First-principles data

Zr2Zn3 (Fdd2, orthorhombic)
functional: HSE12s
density of states N(E) averaged over approximately EF ± 0.2 eV: 0.744 states/eV per atom

Ag2CuAsO4 (P1, triclinic), K_Ag defect (8-fold site), 1 in 10
functional: PBEsol
ΔE_sub: -2.88 eV

ScAgZn2 (F-43m, cubic), (110)-oriented surface, 11.3 Å film
functional: PBEsol
calculated band gap: 0.00 eV

SrCaNI (P63mc, hexagonal), v_N^0 defect, 32-atom cell
functional: MGGAC
net magnetic moment of the simulation cell (spin only): 1.068 μ_B
largest atomic spin magnetic moment: 0.077 μ_B